Sr2AuSb (Fm-3m) (temperature: 300) was studied in Boltzmann equation in r²SCAN+rVV10, where its mean relative phonon linewidth at room temperature (BTE, r2SCAN) equals 8.74 %. Within Boltzmann equation in r²SCAN+rVV10, Y6GaTe3Se2 (C2/m) (temperature: 300) is found to have a mean relative phonon linewidth at room temperature (BTE, r2SCAN) of 0.65 % and a fractional contribution of intermode tunnelling to κ_ph at room temperature from the phonon Boltzmann equation in r2SCAN of 3.25 %.